First-principles data

Cd2TeSe in P4/mmm by PBEsol+D3 (remark: doubtful: it includes the strain energy of another functional's geometry) -> energy relative to the composition-weighted average of CdTe and CdSe in their Fm-3m forms 33.82 meV per atom